DFT results

Compound	Space group	Theory	Cell volume per atom [Å³/atom]
S2Sc6Te3	C2	PET-OMat-S (machine-learned potential)	24